Calculated properties

Q: What does DFT-r2SCAN give for CoAl₃ (P4₂/mnm)?
A: The Co 3d partial density of states at the Fermi level per eV per Co atom is 0.38 and the Al 3p partial density of states at the Fermi level per eV per Al atom is 0.12.

Q: What does r2SCAN+U give for SrCu(SO₄)₂ (P1̄)?
A: The heat of formation is -1.89 eV atom⁻¹.

Q: What does r2SCAN+U+rVV10 give for KAgFe₂Cl₈ (P3̄m1)?
A: The conduction-band effective mass is 12.00 m0.

Task: estimate the DFT-r2SCAN result for Rh₁₂Ir₃Cu (P4/mmm).
Answer: unscreened free-carrier plasma energy ħω_p 5.67 eV, minimum unscreened ħω_p over polarizations 4.60 eV, energy of the lowest plasmon mode 9.04 eV, plasmonic quality factor −ε1/ε2 at 633 nm 1.0, solar absorptance αs (opaque) 17 % and luminous transmittance T_lum for a 10 nm thin film 10 %

Q: What does DFT-r2SCAN give for Mo₅CrGa₂ (P4̄m2)?
A: The D(EF) is 0.45 per eV per atom.

Q: What does r2SCAN+rVV10 give for germanium diiodide (P6₃mc)?
A: The conduction-band effective mass is 0.35 m0.

Task: estimate the DFT-r2SCAN result for Ti₆CuSn₂ (P6̄2m).
Answer: Sn 5p electron count per atom (filled states) 3.2 and barycentre of the filled part of the Sn 5p band referenced to the Fermi energy -2.94 eV

Task: estimate the DFT-r2SCAN result for Sr2GaSbO6 (I4/m).
Answer: energy separation between the two highest valence bands 0.00 eV

Q: What does DFT-r2SCAN give for TiTaNbW (F4̄3m)?
A: The ε1 at 633 nm is -0.05 and the ε″(633 nm) is 15.

Q: What does DFT-r2SCAN give for ScNbGe (I4/mmm)?
A: The D(EF) is 0.74 per eV per atom.

Task: estimate the r2SCAN+U result for Mn₆O₇F₅ (Cm).
Answer: stiffness matrix element C44 59.5 GPa, stiffness matrix element C55 76.0 GPa, stiffness matrix element C66 46.4 GPa, stiffness matrix element C15 38.7 GPa, stiffness matrix element C25 48.5 GPa and stiffness matrix element C35 59.3 GPa

Task: estimate the r2SCAN+rVV10 result for Ca₈AsP₃Br₄ (R3̄m).
Answer: conduction-band effective mass 0.52 m0